Simulation summary

At the PBEsol on r2SCAN geometries level, dissolved Ta in ZrN (space group Fm-3m) (rich limits set by the pure elements or spontaneous vacancies, ignoring other compounds) (remark: not checked against measurements) shows an equilibrium activation energy of diffusion as an interstitial, from its most stable site (Zr-rich) of 10.69 eV and an equilibrium activation energy of diffusion as an interstitial, from its most stable site (N-rich) of 13.66 eV. At the rev-vdW-DF2 level, N2 adsorbed on the bare (0001) facet of Ru (molecularly adsorbed at 0.99 per nm²) (remark: the same calculation in r2SCAN+rVV10 missed its lab check) shows an adsorption energy (negative if bound) of -0.74 eV.